First-principles data

Within transition-state theory on rev-vdW-DF2//r2SCAN+rVV10 (no better than guessing on published processes), the initial uptake of bis(ethylcyclopentadienyl)ruthenium after the inhibitor 1,2-ethanedithiol (100 Pa; a full layer wherever it stays) on pristine Ru(0001) against a methylated amorphous SiO2 model of SiOCH bearing 2.8 Si-CH3 and 1.4 OH groups per nm² (precursor pressure of 10 Pa) (remark: this method missed its lab check on sticking probabilities; first steps on ideal surfaces, not a film's selectivity; one patch of a glass that a learned potential made; the limits are for a further step that takes 1 s or no time; the slab may have a lower form; this approach missed its lab check on selectivity; uptake on Ru(0001) is rough; uptake on SiOCH may be too high) is found to have a lower limit of log10 of the uptake-rate ratio Ru(0001)/SiOCH at 150 °C of 9.6 and an upper estimate of log10 of the uptake rate on Ru(0001) relative to SiOCH at 150 °C of 12.6. Randomly placed Ti vacancies in orthorhombic titanium disilicide [#70] (9% of Ti sites, equivalent to 2.9 per 100 total lattice sites) was studied in r2SCAN on PBEsol geometries, where its DOS at E_F equals 0.35 states/(eV atom). the gas-phase dissociation BaMe2⁻ → BaMe⁻ + CH3 was studied in ωB97M-V//ωB97X-D3(BJ) (remark: not checked against measurements), where its energy of dissociation at 0 K equals 1.83 eV. The etch step (*Si)2SiCl2 → the surface without it + SiCl2(g) (SiCl2 leaving; once the site has reacted with 1 HCl) on Si(100)-(2×1), with one Cl on each dimer atom (1.18 nm² cell) was studied in rev-vdW-DF2//r2SCAN+rVV10 (remark: not checked against measurements; includes the strain of a crowded layer), where its surface reaction energy before product desorption equals 1.83 eV. Within HSE06 on r2SCAN geometries, a Ga atom (bonded to 4 O at 1.84 to 1.85 Å) in a-InGaZnO4 (low density, 4.75 g/cc) (defect-free, melt-quenched sample 1) (remark: such values missed their lab check; a learned potential made the glass) is found to have a NQCC C_Q for Ga-71 of -6.4 MHz. AlCl/Al3Sc(111) with mixed Al/Sc termination was studied in detailed balance with unit sticking on r2SCAN+rVV10//rev-vdW-DF2 (remark: the same calculation in rev-vdW-DF2 missed its lab check on binding energies), where its log10 of the desorption rate constant in s⁻¹ at 200 °C equals -10.4, its log10 of the desorption rate constant in s⁻¹ at 300 °C equals -5.9 and its log10 of the desorption rate constant in s⁻¹ at 400 °C equals -2.7. The reaction O(surface) + 2 HCl(g) → 2 Cl(surface) + H2O(g) on initially bare RuO2(110), after replacing 7.7 O per nm² by 2 Cl each (1.18 nm² cell) was studied in r2SCAN+rVV10 (remark: not checked against measurements; a rebuilt layer, which a real surface needn't reach; its electronic state is in doubt), where its mean ΔE_rxn from zero up to this coverage equals -1.16 eV and its interval-averaged reaction energy (coverage from 3.4/nm² to the current coverage) equals -0.33 eV. Within transition-state theory on optB88-vdW//r2SCAN+rVV10 (no better than guessing on published processes), the initial uptake of MoCl5 after the inhibitor aniline (100 Pa; a full layer wherever it stays) on bare Mo(110) versus bare amorphous HfO2 (precursor pressure of 10 Pa) (remark: r2SCAN+rVV10 missed its lab check on sticking probabilities; first steps on ideal surfaces, not a film's selectivity; one patch of a glass that a learned potential made; the limits are for a further step that takes 1 s or no time; this approach missed its lab check on selectivity; uptake on bare HfO2 may be too high) is found to have a lower limit of log10 of the uptake rate on Mo(110) over that on bare HfO2 (400 °C) of -1.4 and a upper limit of log10 of the uptake rate on Mo(110) over that on bare HfO2 (400 °C) of 0.0. polar orthorhombic (Pca21) ZrO2 with Sc on 6.25% of the cation sites and compensating vacancies on 1.56% of the O sites (lattice-matched to the polar phase's (111) plane under +3% biaxial strain, own minimum-energy orientation, cation disorder from a single Zr30Sc2O63 SQS) was studied in r2SCAN+rVV10 (remark: the best-oriented polar phase is strongly distorted), where its volume per cation equals 34.95 Å^3 and its in-plane film stress, averaged over the two in-plane directions (tensile > 0) equals 7.2 GPa. Within LAK on r2SCAN geometries, an O atom (bonded to 3 In and 1 Zn at 1.96 to 2.18 Å) in amorphous mixed oxide of indium, gallium and zinc in the atomic proportions 3:1:2 (defect-free, melt-quenched sample 6) (remark: such values missed their lab check; a learned potential made the glass) is found to have a C_Q(¹⁷O) of -0.87 MHz. Within BEEF-vdW on rev-vdW-DF2 geometries, an ordered monolayer of the thiol C4H10S (R-SH → RS* + H*, R = butyl, H* on a surface anion) on TiO2 (anatase, (101) surface, no adsorbates) (molecular coverage 5.17 nm⁻², 2 per periodic cell) (remark: this kind of calculation missed its lab check; such changes were mostly too negative; protons moved, so the layer isn't quite the equation's product) is found to have a work function shift ΔΦ on coating (vacuum-level step, excluding band bending) of -1.33 eV. Within harmonic transition-state theory on RPBE//rev-vdW-DF2, cyclo[C(C(CH2)2)CH(O)CHC(C)CHCH](ads) → cyclo[C(C(CH)(CH2))CH(O)CHC(C)CHCH](ads) + H(ads) on Ru(0001) is found to have a log10 k_f(200 °C) in s⁻¹ of 4.1, a log10 k_f(300 °C) in s⁻¹ of 5.8, a log10 k_f(400 °C) in s⁻¹ of 6.9 and a log10 of the site-normalized backward rate constant in s⁻¹ at unit coverages, 300 °C of 6.8. Within r2SCAN on r2SCAN+rVV10 geometries, O in place of N at the 180° domain wall on (10-10) in wurtzite AlN (the zigzag inversion boundary IDB*, charge +1, one defect per 185 Å² of wall, wall moving held flat) (remark: not checked against measurements) is found to have a pristine-wall migration barrier for the same area of wall of 6.017 eV. Within ωB97M-V//ωB97X-D3(BJ), gaseous Ge(OH)(acac) (name: (acetylacetonato)(hydroxo)germanium) (remark: not checked against measurements) is found to have a vertical ionisation energy (VIE) of 8.83 eV, an adiabatic ionisation energy of 8.05 eV, a vertical electron affinity (VEA) of 0.02 eV, an EA_adiab of 0.60 eV and a vertical detachment energy of the anion of 1.03 eV. an isolated Co⁰–La⁰ atom pair (lowest-lying state found, rV(r)/(Z_1Z_2) in atomic units) was studied in scalar-relativistic r2SCAN (remark: not checked against measurements), where its ratio of the interatomic potential to the unscreened nuclear Coulomb repulsion at 0.7 Å equals 0.0214, its ratio of the interatomic potential to the unscreened nuclear Coulomb repulsion at 0.8 Å equals 0.0143 and its ratio of the interatomic potential to the unscreened nuclear Coulomb repulsion at 0.9 Å equals 0.00929. H_i in an m-HfO2(001) stack with TiN(111) electrodes on both sides (d = 0.9 Å from the electrode's outermost plane, interface 1, 6.3×10¹³ cm^-2) was studied in PBEsol (remark: one site in one model), where its ΔN_Bader of the electrode due to the defect (positive for electrons gained) equals -0.46 and its net Bader charge of the H atom equals -0.64 e. Within a mean-field microkinetic model on RPBE//rev-vdW-DF2 (worse than guessing on published processes), the Ir(C2H4)2(acac)/purge/Zn(C2H5)2/purge cycle for thermal ALD of Ir on Ir(111) (doses: 10 Pa for 2 s then 100 Pa for 10 s, with 5 s purges, acac: acetylacetonate) (remark: this model missed its lab check; the model has no sink for the precursor's carbon, so any that stays limits growth; no growth of Ir, with solid C favoured; that may be false, as this functional puts deposition too far uphill) is found to have a net per-cycle Ir growth at 100 °C of 0.00 atoms/nm², a net per-cycle Ir growth at 200 °C of 0.00 atoms/nm², a net per-cycle Ir growth at 300 °C of 0.00 atoms/nm² and a net per-cycle Ir growth at 400 °C of 0.00 atoms/nm². Within HSE06, a Si vacancy near the interface of SiO2 on 4H-SiC(11-20) (6.8 Å into the 4H-SiC from interface 2, at a site bonded to 4 C) (remark: one site in one model) is found to have an integrated spin density in charge state -4 of 0.00 Bohr magnetons and a shortest C-C distance across the vacancy in charge state -4 of 3.37 Å. Within BEEF-vdW on rescaled rev-vdW-DF2 geometries, Al in place of one Co atom 3.0 Å below the Co/Si-terminated CoSi(100) surface (remark: the same calculation in rev-vdW-DF2 missed its lab check on pure metals; the clean slab may be magnetic) is found to have an E_sub (Al from Al(s), Co to FM Co(s)) of 1.24 eV. the aqueous cleavage of the Si-C bond of Si(CH2SiH3)2(OH)-CH2SiH3 (a cluster model of SiC or SiCO) by HF2⁻ (3 further explicit waters, etchant at 1 mol/L, associative path) was studied in ωB97M-V/SMD//B3LYP-D4 (remark: this method missed its lab check; the change with temperature is unreliable), where its ΔG‡(80 °C, largest rise from reactants or any earlier minimum) equals 164.9 kJ/mol and its log10 k (Eyring, per bond, k in s⁻¹, 80 °C, 1 M etchant) equals -11.5. An F atom (in F4HMoO; bonded to Mo, and to Hf of the surface; one of 2 alike) of the adsorbed product of the step O-MoF5* + H2O → O-MoF4(OH)* + HF (earlier: MoF6 binds at O-H and loses F as HF) on hydroxylated monoclinic HfO2(-111), with 2.3 terminal OH and 2.3 bridging OH per nm² (coverage 0.76 per nm²) was studied in r2SCAN ΔSCF on r2SCAN+rVV10 geometries (remark: not checked against measurements; the product may have lower forms), where its F 1s binding energy shift relative to F bonded to Mo in gas-phase MoF6 equals -2.99 eV, its initial-state component of the F 1s binding energy shift with respect to F bound to Mo in gaseous MoF6 equals -1.82 eV and its F 1s BE shift due to final-state effects, referenced to F bound to Mo in MoF6 vapor equals -1.17 eV. the second transition state in the aqueous oxidation of the Ge-H bond of GeH(SiH3)F-H (a cluster model of SiGe) by HO2⁻ (3 further explicit waters, etchant at 1 mol/L, multistep oxidation; at this point: H-O forms, Ge-H breaks, O-O breaks and H transfer) was studied in B3LYP-D4/C-PCM, where its Ge-H bond distance (bond to the leaving group) equals 1.702 Å and its imaginary frequency (absolute value) equals 826 cm^-1. gaseous Si(NEt2)2 (name: bis(diethylamido)silicon) was studied in r2SCAN-D4//ωB97X-D3(BJ) (remark: not checked against measurements), where its vertical ionisation energy (VIE) equals 7.09 eV and its adiabatic ionisation energy equals 6.83 eV. Zn on Zr's site in monoclinic ZrO2 [P21/c] was studied in r2SCAN (remark: this charge state isn't settled), where its Bader charge of the Zn atom in charge state +2 equals 1.42 e and its Bader charge of the Zn atom in charge state +1 equals 1.40 e. Within ωB97M-V//r2SCAN+rVV10, the reaction Ru(cymene)(chd·H)* + H2 → Ru(chd·H)(H2)* + cymene (with further changes of bonds) on methylated amorphous SiO2 (a model of SiOCH), with 2.8 Si-CH3 and 1.4 OH per nm², carrying the product of O-H* + Ru(cymene)(chd) → O-Ru(cymene)(chd·H)* (1.45 nm² of surface per supercell) (remark: not checked against measurements; a lower path may exist; one patch of a glass that a learned potential made; the slab may have a lower form) is found to have an activation barrier from the adsorbed state of 1.52 eV and a TS energy relative to separated reactants of 1.42 eV. An O atom (bonded to 2 Ga and 1 Zn; 3.27 Å from the defect) at an O vacancy holding one H (charge +1; as H on metal; the missing O was bonded to 2 In, 1 Ga and 1 Zn; nearest metals In at 2.1 Å, Zn at 2.2 Å, In at 2.2 Å, Ga at 2.4 Å and In at 3.6 Å) in amorphous mixed oxide of indium, gallium and zinc in the atomic proportions 10:1:1 was studied in r2SCAN (remark: not checked against measurements; a learned potential made the glass; without the cell's charged background, about 0.2 eV higher per unit of positive charge; with the core hole its sign may differ), where its initial-state oxygen 1s core-electron binding energy minus its mean value in the film without defects equals 0.47 eV and its ΔE_B(O 1s, initial state) with respect to the same site in the defect-free cell equals 0.05 eV. Within transition-state theory on optB88-vdW//r2SCAN+rVV10, the reaction Ru(dmpd)2 → C14H21Ru* + H* (by C-H scission; Ru(dmpd)2 = bis(2,4-dimethylpentadienyl)ruthenium) on amorphous MoO3 with 4.1 OH/nm² (model of the native oxide on Mo) (supercell area 1.46 nm², p_gas = 10 Pa) (remark: r2SCAN+rVV10 missed its lab check on sticking probabilities; a by-product's leaving isn't counted; a structure isn't fully relaxed; from a constrained structure, not a true saddle; includes a surface proton's move; its electronic state is in doubt; one patch of a glass that a learned potential made; the product can fall back, so it assumes a further step that takes 1 s; with estimated vibrations) is found to have a common logarithm of the net per-site reaction rate in s⁻¹ at 150 °C, competition from other reactions ignored of -19.8, a common logarithm of the net per-site reaction rate in s⁻¹ at 250 °C, competition from other reactions ignored of -16.8, a common logarithm of the net per-site reaction rate in s⁻¹ at 350 °C, competition from other reactions ignored of -16.9 and a common logarithm of the net per-site reaction rate in s⁻¹ at 450 °C, competition from other reactions ignored of -17.1. Within rev-vdW-DF2, the reaction MoOI2* → MoOI* + I* on Mo(110) (remark: this method missed its lab check) is found to have an activation energy (E_a) relative to the adsorbed reactant state of 0.02 eV. Within RPBE on r2SCAN+rVV10 geometries, a shorted capacitor of polar (Pca21) ZrO2 (001) between Co-ended CoSi2(001) electrodes (8 cation planes thick, fluorite-type CoSi2 strained to fit the film, abrupt single-domain model, polarization counted from cubic fluorite) (remark: the same calculation in HSE06 missed its lab check) is found to have a Φ_n (P pointing away from the interface) of 1.28 eV, an E_C − E_F at the interface that the polarisation points towards of 2.31 eV, a Φ_p (P pointing away from the interface) of 2.69 eV and a hole Schottky barrier height with polarization pointing toward the interface of 1.65 eV. An In atom (with a share of the trapped electrons; neighbours O at 2.12, 2.21, 2.22, 2.23 and 2.23 Å; nearest metal Zn at 2.91 Å; 2.06 Å from the defect) at an O vacancy (charge 0; the missing O was bonded to 2 In and 1 Zn; nearest metals In at 1.4 Å, In at 2.1 Å, Zn at 2.2 Å, In at 3.2 Å and Zn at 3.3 Å) in amorphous mixed oxide of indium, gallium and zinc in the atomic proportions 5:1:3 was studied in r2SCAN (remark: not checked against measurements; a learned potential made the glass; with the core hole its sign may differ), where its initial-state indium 1s core-electron binding energy minus its mean value in the film without defects equals 0.21 eV and its ΔE_B(In 1s, initial state) with respect to the same site in the defect-free cell equals 0.46 eV. The H-C pair (H_i–C_O) in monoclinic HZO [#7] (polar orthorhombic phase, Hf and Zr in alternate (001) planes, charge +1, at a 3-fold site of O, C1 symmetry, local vibrational mode: the highest of 4, mainly a stretch of C-H) was studied in r2SCAN (remark: the structure may be metastable in r2SCAN), where its 1D anharmonic fundamental frequency along this mode equals 2930 cm^-1, its first overtone ν_02 (anharmonic) equals 5739 cm^-1, its anharmonic fundamental ν_01 after H → D isotopic substitution equals 2169 cm^-1, its frequency ratio r = ω_H/ω_D including anharmonicity equals 1.351 and its relative anharmonic shift from the harmonic wavenumber equals -4.0 %. Within r2SCAN+rVV10, a bilayer of α-In2Se3-type In2S3 (fourfold side up) on α-In2Se3-type In2S3 (fourfold side down) sliding from AbBcA BcAaB to AbBcA CaBbC stacking (sites lettered from the bottom, anions in capitals) (remark: not checked against measurements; a change to the β form may be easier than sliding) is found to have a sliding barrier (out of AbBcA CaBbC stacking) of 21.86 meV per unit cell, a sliding barrier per area (out of AbBcA CaBbC stacking) of 1.687 meV/Å² and a sliding barrier (out of AbBcA BcAaB stacking) of 20.20 meV per unit cell.